{"formula": "ordered Ta1.5Nb1.5W", "sg": "Pmmm, No. 47", "xc": "r²SCAN", "shear modulus [GPa]": 52.8, "Young's modulus [GPa]": 146, "Poisson ratio": 0.39, "density [g/cm³]": 14.2, "hydrostatic bulk modulus [GPa]": 217, "universal anisotropy index": 0.33}
{"formula": "Ba2CaIr3O12", "sg": "C2/m, No. 12", "xc": "r²SCAN", "density [g/cm³]": 7.16}
{"formula": "AuGaSn", "sg": "F-43m", "xc": "r²SCAN", "unscreened plasma energy of free electrons [eV]": 7.00, "lowest plasmon [eV]": 13.51, "plasmonic quality −ε1/ε2 at 633 nm": 0.54, "sunlight absorbed by an opaque piece [%]": 27, "daylight through a 10 nm film [%]": 13, "mean interband ε2 from 800 to 2500 nm": 33}
{"formula": "Ca2TiPt4Si3", "sg": "P-4m2, No. 115", "xc": "r²SCAN", "calculated band gap with spin-orbit coupling [eV]": 0.00}